Computed values

Compound & Space group & Case & Method & Remark & Result \\
\hline
trigonal GaIn$_5$N$_6$ & P3m1, trigonal & neutral In interstitial (In$_{i}$), 36-atom cell, from the pure elements & revPBE+D3(BJ) & doubtful: it includes the strain energy of another functional's geometry & formation energy E$_f$ 3.7 eV \\
Cu1 Mg1 O2 & P2$_1$/m, monoclinic & Cu-site Ag (site 2 of 2), 1 in every 8 substituted & rev-vdW-DF2 & - & computed largest spacing between adjacent energy levels near the Fermi level 0.754 eV; computed HOMO-LUMO gap 0.000 eV \\
As$_2$Se$_2$S & - & two-dimensional structure & LDA & - & hole effective mass m$_h$* harmonically averaged over directions 0.406 m₀ \\
rhombohedral SnGeSi$_3$ & R3m, rhombohedral & substitutional In on the Sn site (In$_{Sn}$) (site 2 of 2), 1 in 6 & r²SCAN & - & mean density of states in a window of roughly ±0.4 eV centred on E$_F$ 0.078 states/eV per atom \\